| formula | symmetry | case | method | result |
|---|---|---|---|---|
| monoclinic Nb₁₂GaBi₃O₃₆ | Cm, monoclinic | - | r2SCANh | theoretical band gap in the presence of spin-orbit coupling 3.61 eV; density 5.94 g cm⁻³; decomposition energy (negative if stable) 46 meV atom⁻¹ |
| tetragonal Nb₃Ba₄O₁₀ | I4/mmm, tetragonal | neutral oxygen-site vacancy (V(O)) | r2SCAN | total magnetic moment difference (cell with one vacancy minus perfect cell) 1.25 μ_B |
| rhombohedral Sc₄Ca₃O₉ | R3, rhombohedral | - | HSE06 | theoretical direct band gap 5.78 eV |
| triclinic Hf₇MgSrO₁₆ | P1, triclinic | treated as non-magnetic | PBE0 | cell volume per atom 12.3 A^3/atom |